{"formula": "monoclinic CrTl3K3Br8", "sg": "C2/m", "xc": "r2SCAN+U+rVV10", "Cr spin moment magnitude (with SOC) [μ_B]": 3.62, "net spin moment μ_S from a spin-orbit calculation [μB per formula unit]": 4.00}
{"formula": "CoTiTe2", "sg": "Cmce", "xc": "r2SCAN+rVV10", "Co spin moment magnitude (with SOC) [μ_B]": 1.31, "Ti spin moment magnitude (with SOC) [μ_B]": 0.34, "net spin moment μ_S from a spin-orbit calculation [μB per formula unit]": 0.99}
{"formula": "trigonal NpPbLiCl6", "sg": "P-31c", "xc": "r2SCAN+U", "Np spin moment magnitude (with SOC) [μ_B]": 3.56, "net spin moment μ_S from a spin-orbit calculation [μB per formula unit]": 3.87}
{"formula": "orthorhombic Sn7Co2Ba3", "sg": "Cmmm", "xc": "r2SCAN", "Co spin moment magnitude (with SOC) [μ_B]": 1.51}